With r²SCAN, we obtain for the (001) surface plane of Pr₂MgIr₂ (Immm) a surface energy per unit area of 1.12 J m-2.
With HSE, we obtain for C3S2 (Cmce) a computed smallest direct band-gap energy E_g,dir of 2.55 eV.